DFT results

Q: What does vdW-DF3-opt1 give for the (001) surface of CsAu2F7 [C2/c] (12.6 Å film)?
A: The ionisation energy is 7.90 eV.

Q: What does WC give for a (010)-oriented Br1 N3 Pb1 surface [No. 62] (8.4 Å slab)?
A: The electron affinity χ is 3.28 eV.